Computed values

fluorite-type PtSn2 [Fm-3m], Cr substituting for Pt, 1 in 8 by HISS (remark: doubtful) => spin polarisation near the Fermi level 0.78 %
Pd12Ti3Zr [P-3m1, trigonal] by SevenNet-l3i5 (machine-learned potential) => polycrystalline shear wave velocity 2.244 km/s, θD from the mean sound velocity 301.9 K